| Formula | Symmetry | Theory | Longest distance from Tl to its first shell of neighbours [Å] |
|---|---|---|---|
| orthorhombic NbVTl6O8 | Amm2 | DFT-PBE | 2.897 |